Computed values

compound & space group & method & result \\
\hline
Na$_{3}$Cr$_{2}$PaTe$_{6}$ & No. 12 & r2SCAN+rVV10 & resistivity times mean free path along worst axis 651 ×10⁻¹⁶ Ω m²; spin polarisation of current 100 % \\
Sr$_{2}$AgGa$_{4}$Sn$_{3}$ & No. 115 & DFT-r2SCAN & resistivity times mean free path along worst axis 120 ×10⁻¹⁶ Ω m² \\
CrFe$_{2}$Ir & No. 139 & DFT-r2SCAN & states at Fermi level with spin-orbit coupling 0.82 per eV per atom; cohesive energy with spin-orbit coupling 4.85 eV/atom \\
La6Ni4RuAl3Sn & P-6m2 & DFT-r2SCAN & interband ε2 (0.5 eV) 72; interband ε2 (0.75 eV) 50; interband ε2 (1 eV) 39; interband ε2 (1.25 eV) 25; interband ε2 (1.5 eV) 23; interband ε2 (2 eV) 20 \\
C$_{4}$H$_{10}$Cl$_{4}$MoO$_{2}$ & No. 9 & r2SCAN+rVV10 & nearest neighbours (H–C) 1.09 Å; nearest neighbours (C–O) 1.44 Å; nearest neighbours (Mo–O) 2.17 Å; nearest neighbours (Mo–Cl) 2.31 Å \\
CaThB8 & Cmmm & DFT-r2SCAN & reflectance (450 nm) 28 %; reflectance (550 nm) 35 %; reflectance (633 nm) 34 %; reflectance (650 nm) 35 % \\
HfFePt$_{2}$ & No. 123 & DFT-r2SCAN & electrons per atom (filled shells, Hf 5d) 3.1; band centre from the Fermi level (filled shells, Hf 5d) -3.82 eV; electrons per atom (filled shells, Fe 3d) 6.7; band centre from the Fermi level (filled shells, Fe 3d) -2.79 eV; electrons per atom (filled shells, Pt 5d) 8.9; band centre from the Fermi level (filled shells, Pt 5d) -4.40 eV \\
Ba3Pt4In2Ga2 & P-3m1 & DFT-r2SCAN & interband ε2 (0.5 eV) 60; interband ε2 (0.75 eV) 41; interband ε2 (1 eV) 26; interband ε2 (1.25 eV) 21; interband ε2 (1.5 eV) 16; interband ε2 (2 eV) 15 \\
Nb$_{2}$Zn & No. 136 & DFT-r2SCAN & volume 16.5 Å³/atom \\
PtRh3Se8 & C2/m & r2SCAN+rVV10 & states at the Fermi level 0.45 per eV per atom \\
Ba2Sr2Pd3 & C2/m & DFT-r2SCAN & magnetisation 0.014 T; spin polarisation at Fermi level -5 % \\
Ba$_{2}$PdIrO$_{6}$ & No. 87 & r2SCAN shifted to the HSE06 gap & calculated onset above band gap 0.36 eV; onset of direct absorption at 10 per μm 1.65 eV; direct absorption at 589 nm 46 per μm; efficiency of an ideal solar cell 0.5 μm thick by direct absorption 24.8 % \\